Computed values

HISS predicts that interstitial H near the interface of amorphous HfO2 on monolayer WS2 (5.6 Å into the amorphous HfO2 from interface 2, bonded to 1 O at charge +1, bonded to 3 Hf at charge -1) (remark: one site in one model; a metastable level in HSE06; the H stays a proton, with its electrons on the stack's own atoms; the same calculation in HSE06 missed its lab check) has a transition level above valence band of monolayer WS2 (0/-1) of 0.78 eV.